Crystal	Space group	System	Functional	Remark	Result
amorphous In-Zn oxide (In:Zn = 2:1)	-	Zn atom (bonded to 5 O at 1.88 to 2.29 Å), defect-free, quenched sample 8	LAK on r2SCAN geometries	such values missed their lab check; a learned potential made the glass	⁶⁷Zn quadrupolar coupling constant C_Q -20.4 MHz
MgO	-	fluorine-for-oxygen substitution next to a titanium-for-magnesium substitution, charge 0, spin 3/2, about Cs symmetry, nucleus: Ti with 5 O at 2.22 to 2.23 Å and 1 F at 2.28 Å, part of the defect and with the most spin	HSE06	-	∫(ρ↑ − ρ↓) dV over the atom's Voronoi cell 2.159 electrons; local s-channel spin population (PAW-sphere projection) 0.022 electrons; integrated p spin density inside the atomic PAW sphere 0.020 electrons; Nd↑ − Nd↓ in the atom's PAW sphere 1.942 electrons
(101) surface of α-cristobalite SiO2 with 4.9 Q³ silanols/nm²	-	band of the Zn-O stretch of O bonded to Hf and Zn (one mode per cell) at the reacting site after the step Zn-O-H* + Hf(NMe2)4 → Zn-O-Hf(NMe2)3* + HNMe2 (earlier: ZnMe2 binds at O-H and loses Me as CH4, then H2O replaces the grafted group's Me with OH, releasing CH4), 1.6 nm² cell	PBEsol	such values missed their lab check in r2SCAN+rVV10; the product may have lower forms	harmonic frequency 438 cm⁻¹
gaseous InMe2(OCH2CF3)	-	name: dimethyl(2,2,2-trifluoroethoxo)indium	G0W0@ωB97X-D3(BJ)//ωB97X-D3(BJ)	not checked against measurements	vertical ionization energy from occupied level 2 (counted from the HOMO, degenerate levels as one) 10.1 eV; vertical ionization energy from occupied level 3 (counted from the HOMO, degenerate levels as one) 10.4 eV; vertical ionization energy from occupied level 4 (counted from the HOMO, degenerate levels as one) 12.5 eV; vertical ionization energy from occupied level 5 (counted from the HOMO, degenerate levels as one) 14.1 eV; vertical ionization energy from occupied level 6 (counted from the HOMO, degenerate levels as one) 14.2 eV; vertical ionization energy from occupied level 7 (counted from the HOMO, degenerate levels as one) 14.3 eV
amorphous In-Ga-O with In:Ga = 2:1	-	Ga atom (bonded to 5 O; 3.77 Å from the defect) at an O vacancy (charge +2; the missing O was bonded to 4 In; nearest metals In at 2.3 Å, In at 2.3 Å, In at 2.5 Å, In at 2.7 Å and Ga at 3.8 Å)	r2SCAN	such values missed their lab check; a learned potential made the glass	⁷¹Ga C_Q 16.5 MHz; EFG asymmetry parameter η 0.67
O vacancy with added NH near the interface of orthorhombic Hf0.5Zr0.5O2(100) on amorphous SiO2	-	0.3 Å into the orthorhombic Hf0.5Zr0.5O2 from interface 1	r2SCAN	one site in one model; a metastable level in HSE06; a nearby site is lower; a lower state of another sort isn't counted; includes a wider rearrangement of the stack; its depth differs with its charge; the same calculation in HSE06 missed its lab check	(+2/+1) charge transition level above the VBM of orthorhombic Hf0.5Zr0.5O2 1.05 eV
gas-phase dissociation ScCp2H → ScCp2 + H	-	-	ωB97M-V//ωB97X-D3(BJ)	not checked against measurements	0 K bond dissociation energy 2.85 eV
one adsorbed tantalum atom at a step with a triangular microfacet (B type) on the (0001) surface of ruthenium	-	-	r2SCAN+rVV10	this method missed its lab check on barriers; the program warned about an electronic state; the slab's magnetism may be an artefact	terrace hopping barrier, upper terrace 0.529 eV; activation energy for hopping down over the step edge, starting at the upper edge 0.492 eV; activation energy for step descent via the exchange mechanism, starting at the upper edge 0.477 eV
HfSiO4	#141	aluminum interstitial migration, path: the lowest for long-range travel, charge +1	PBEsol	a rival form or path lies close; not checked against measurements	volume of migration, defined as +∂Em/∂p -1.2 Å^3; strain derivative of the migration barrier for biaxial strain in the (001) plane (tensile positive) -8 meV/%; smallest signed change in migration barrier per unit tensile strain over all orientations, uniaxial stress along [100] -10 meV/%; (∂Em/∂ε)_max over orientations, uniaxial stress along [100], tension positive 2 meV/%
fluorinated (001)-oriented m-HfO2 slab with 7.6 bridge-bonded F atoms per nm²	-	Br atom (bonded to H, and to Hf of the surface) of intact adsorbed HBr, coverage 0.95 per nm²	r2SCAN ΔSCF on r2SCAN+rVV10 geometries	its lab check passed, but had no case like this; one of several forms of this termination; the surface is metastable, as it has a lower form; at best metastable, as a reacted form is lower	Br 3d5/2 core ionization energy (relative to the vacuum level of the surface with no adsorbate, calibrated using one experimental peak) 76.99 eV
Ga/H/Si(100)-(2×1) (single Ga adatom, one H per dimer atom)	-	-	rev-vdW-DF2	the same calculation in r2SCAN+rVV10 missed its lab check on barriers	hopping barrier along the easiest diffusion direction 0.121 eV; second-lowest directional hopping barrier for surface diffusion 0.271 eV
SiH4 on F-precovered Ir(211) (12.8 F/nm²)	-	1.09 nm² cell	optB88-vdW//rev-vdW-DF2	the same calculation in rev-vdW-DF2 missed its lab check on clean surfaces; the layer rearranges into a higher form than its reference, and a lower one may exist; a pose with a barely broken bond is lower; an adsorbed state may be short-lived; it may split as it lands	adsorption energy ΔE_ads (exothermic negative) -0.66 eV